formula; symmetry; case; experiment; method; result
CsMn2P2; I4/mmm; (101) surface, 7.3 Å film; -; GGA-PBEsol; total magnetic moment per atom 0.97 μB/atom
Mo2S2SeTe; P3m1, No. 156; antimony incorporated on the molybdenum sublattice (site 4 of 4), 1 of 12 replaced; -; vdW-DF; theoretical E_gap (HOMO-LUMO) 0.000 eV
Cd3Ga2SnO8; Cm, No. 8; nitrogen incorporated on the oxygen sublattice (site 4 of 8), 6.25% N substitution; -; BLYP; "M_tot per cell 1.062 μ_B; maximum spin magnetic moment on a single atom 0.603 μ_B"
HfO2; P42/nmc; (100) surface, 9.0 Å film; bulk HfO2 (phase not stated): smallest direct gap 5.9 eV; r²SCAN; theoretical direct band gap 3.796 eV